First-principles data

Crystal; Symmetry; Case; Functional; Remark; Result; observed
Hf₉Cr₄Fe; P6₃/mmc; -; r2SCAN; -; "ratio of the second-greatest to the greatest of the three principal plasma energies 0.74; share of sunlight that a flat surface absorbs 42 %; transmittance of daylight through a film 200 nm thick 0.00 %; plasmonic quality −ε1/ε2 at 555 nm 0.06; reflectance at 555 nm 55 %; contrast of the reflectance between polarisations at 555 nm 3 points"; -
rock-salt LaSe; Fm-3m; (100) surface; r2SCAN; -; work function 2.36 eV; -
Tl₂Mn₃F₈; R3̄m; -; r2SCAN+U; -; "shear modulus 12 GPa; Young's modulus 31 GPa"; -
thortveitite (scandium disilicate); -; -; r2SCAN; -; "density 3.39 g/cm³; energy above competing phases -31 meV/atom; cohesive energy 6.83 eV/atom"; density 3.3 g/cm³ (thortveitite)
Fe₃GaGe₂; P6/mmm; -; r2SCAN; -; "largest atomic moment 2.24 μB; magnetisation 0.00 T; size of the spin polarisation at Fermi level 0.00 %; lead of parallel spins over the best other order -39 meV per magnetic atom"; -
HfTiN; Cmmm; -; r2SCAN, at 300 K with vibrations; -; volume at 300 K with vibrations by r2SCAN 13.92 Å³ per atom; -
BaZnGeSe₄; Ama2; -; r2SCAN; -; static permittivity 9.2; -
CrAsSe₃; C2/m; -; r2SCAN+rVV10; -; energy of formation -0.44 eV per atom; -
Be₂GeSiN₄; I4̄; -; r2SCAN+rVV10; -; "density 4.16 g/cm³; energy above competing phases 6 meV/atom; cohesive energy 5.62 eV/atom"; -
K₂AgP; Cmcm; -; DD-r2SCANH with spin-orbit coupling; -; calculated band gap 2.26 eV; -
Sr2MnSbO6; I4/m; (001) surface; r2SCAN; may be polar; surface energy 1.29 J/m²; -
KLuZnTe₃; Cmcm; (130) surface; r2SCAN+rVV10; -; surface energy 0.41 J/m²; -